With transition-state theory on r²SCAN+rVV10, we obtain for tetrakis(dimethylamido)hafnium adsorbed on a full inhibitor layer of butanethiol (bound by BuSH → C4H9S* + H*; 0.8 per nm²) on adsorbate-free amorphous HfO$_{2}$ (1.19 nm² cell) (remark: not checked against measurements; one patch of a glass that a learned potential made; with estimated vibrations) an Arrhenius E$_{a}$ for molecular desorption at 250 °C of 3.19 eV, a log10 A (s⁻¹), molecular desorption, 250 °C of 22.6, a log10 of the first-order rate constant for molecular desorption in s⁻¹ at 150 °C of -15.4, a log10 of the first-order rate constant for molecular desorption in s⁻¹ at 250 °C of -8.1 and a log10 of the first-order rate constant for molecular desorption in s⁻¹ at 350 °C of -3.2.
With transition-state theory on optB88-vdW//r²SCAN+rVV10, we obtain for MoCl5 adsorbed on a full inhibitor layer of benzoic acid (bound by PhCOOH + OH* → C7H5O2* + H2O; 3.4 per nm²), less one molecule per cell, on a-SiO$_{2}$ slab with 4.1 surface OH per nm² (1.45 nm² cell) (remark: not checked against measurements; one patch of a glass that a learned potential made; the slab has a lower form; with estimated vibrations) an Arrhenius E$_{a}$ for molecular desorption at 400 °C of 1.47 eV, a log10 of the first-order rate constant for molecular desorption in s⁻¹ at 250 °C of 4.3, a log10 of the first-order rate constant for molecular desorption in s⁻¹ at 400 °C of 7.5 and a log10 of the first-order rate constant for molecular desorption in s⁻¹ at 550 °C of 9.4.